Computed values

Cl/Si(111) (1 ML, one Cl on each top Si), surface Si atom (bonded to Si, and to 3 O of the adsorbate; 1.7 Å below the adsorbate-free surface's top heavy atom) beside reacted RuO4 (split into ClO2Ru (with Cl from the slab, on Si) and 2 × O (on Si)), coverage 0.87 per nm²
functional: PBEsol ΔSCF on r2SCAN+rVV10 geometries
remark: its lab check passed, but had no case like this; other products may be lower
Si 2p3/2 binding energy (referenced to the vacuum level of the adsorbate-free surface, calibrated to one measured line): 106.55 eV
Si 2p3/2 binding energy shift relative to the substrate peak: 1.41 eV

Si0.5Ge0.5(100)-(2×1), with one H on each dimer atom, surface Si atom (bonded to 3 Ge, and to N of the adsorbate; level with the adsorbate-free surface's top heavy atom) beside reacted NH (turned into NH2 (with H from the slab, on Si)), coverage 0.82 per nm²
functional: HSE06 ΔSCF on r2SCAN+rVV10 geometries
remark: one random arrangement of the alloy; other products may be lower
Si 2p3/2 binding energy (referenced to the vacuum level of the adsorbate-free surface, calibrated to one measured line): 104.61 eV
Si 2p3/2 binding energy shift relative to the substrate peak: 0.61 eV

clean (0001) surface of β-Si3N4, surface Si atom (bonded to 3 N, and to F of the adsorbate; 0.2 Å below the adsorbate-free surface's top heavy atom; Si-N 1.72 to 1.78 Å, Si-adsorbate F 1.56 Å) beside reacted SF6 (split into F2S (on N) and 4 × F (on Si)), coverage 0.67 per nm²
functional: PBEsol ΔSCF on r2SCAN+rVV10 geometries
remark: its lab check passed, but had no case like this; the surface is metastable, as it has a lower form; other products may be lower
Si 2p3/2 binding energy (referenced to the vacuum level of the adsorbate-free surface, calibrated to one measured line): 107.93 eV
Si 2p3/2 binding energy shift relative to the substrate peak: 1.20 eV